compound, case, functional, remark, initial-state ΔBE(O 1s) vs. the O mean in the defect-free film [eV], "initial-state contribution to the O 1s binding energy shift, referenced to the same atom with no defect present [eV]"
melt-quenched amorphous InGaZnO4 (quench rate 3 K/ps), "O atom (neighbours Ga at 2.00 Å (which has 5 O), Zn at 2.10 Å (4 O), In at 2.14 Å (5 O), In at 2.43 Å (6 O); 1.91 Å from the defect) at an O vacancy (charge +2; the missing O was bonded to 2 In and 2 Ga; nearest metals Ga at 2.0 Å, Ga at 2.3 Å, In at 2.5 Å, In at 2.5 Å and Ga at 3.0 Å)", DFT (r2SCAN), "not checked against measurements; a learned potential made the glass; without the cell's charged background, about 0.2 eV higher per unit of positive charge; with the core hole its sign may differ", 0.55, 0.71